Calculated properties

We ran LDA on ZrTiTa2Si2 [Amm2] (at 12 GPa) and found that its calculated band gap is 0.00 eV.
We ran PBE0@PBE on Na3Li2Cl5 [C2/m] and found that its calculated band gap is 7.36 eV.
When Ni5Te8 [C2/m] (with the lattice vectors of Ni5Se8) is calculated with LDA, the calculated band gap is 0.00 eV.
We ran PBEsol on wurtzite magnesium telluride and found that its calculated band gap is 2.40 eV. Experimentally, MgTe (P63mc) has a band gap of 3.49 eV (β, wurtzite, direct).